First-principles data

Compound	System	Method	Remark	Result
adsorbate-free W(110)	Cl atom (bonded to Si; one of 2 alike) of intact adsorbed Si2Cl6, coverage 0.88 per nm²	r²SCAN ΔSCF on r²SCAN+rVV10 geometries	not checked against measurements; at best metastable, as a reacted form is lower; a charge-transfer final state, so the main line may lie higher	core-level Cl 2p3/2 binding-energy shift (relative to Cl bonded to Si in gaseous Si2Cl6, after adding the adsorbate-free surface's work function) -0.88 eV; final-state (screening) part of the Cl 2p3/2 shift (relative to Cl bonded to Si in gaseous Si2Cl6, after adding the adsorbate-free surface's work function) -2.10 eV
gaseous HiPr-fmd	name: N,N'-diisopropylformamidine	G0W0@ωB97X-D3(BJ)//ωB97X-D3(BJ)	-	binding energy of occupied level 13 (counted from the highest, with levels of like energy grouped) 16.5 eV; binding energy of occupied level 14 (counted from the highest, with levels of like energy grouped) 17.1 eV; binding energy of occupied level 15 (counted from the highest, with levels of like energy grouped) 18.3 eV; binding energy of occupied level 16 (counted from the highest, with levels of like energy grouped) 19.7 eV
reaction HI* + O* → OH* + I* on Al/Cu-terminated η2-CuAl(001) (axes b < c < a)	-	r²SCAN+rVV10//rev-vdW-DF2	not checked against measurements	reaction energy (each species adsorbed separately) -1.85 eV
fluorine substituting for oxygen in amorphous indium zinc oxide with In:Zn = 1:3	at an O site originally bonded to Zn at 1.96 Å, Zn at 1.96 Å, Zn at 2.00 Å, Zn at 2.05 Å	r²SCAN	a learned potential made the glass; not checked against measurements; one site in one model	Fermi level, counted upwards from the conduction band minimum, at which the ion takes two electrons and parts into a neutral O vacancy and a distant ion (charge +1) 1.19 eV